crystal  space group  functional  cell volume per atom [Å³ per atom]
zinc blende aluminum phosphide  F$\bar{4}$3m  PET-MAD (a learned potential that was trained on r2SCAN), at its own relaxed structure and not DFT's  20.5